DFT results

1. Pr2SiO4(CN2) (space group P-1), at 300 K: r2SCAN meta-GGA a-axis lattice thermal conductivity 2.7 W/m·K, κL along b 2.7 W/m·K, κL along c 2.2 W/m·K